First-principles data

Q: What does GGA-PBEsol give for an ultrathin sheet of Ga4TeSeS2 (remark: doubtful)?
A: The electron affinity is 4.19 eV.

Task: estimate the GGA-PBEsol result for Sn3TiS4Te3Se (Cm, no. 8).
Answer: formation energy -0.45 eV per atom

Task: estimate the GGA-PBE result for the (11-20) surface of Cd2Zn3Se2Te3 (R3m) (8.7 Å film).
Answer: ionization energy 5.45 eV

Q: What does LDA give for a neutral Ge vacancy in Mg2SnGeO6 (R3) (40-atom cell)?
A: The calculated widest gap near the Fermi level is 2.652 eV and the calculated gap between filled and empty levels is 0.000 eV.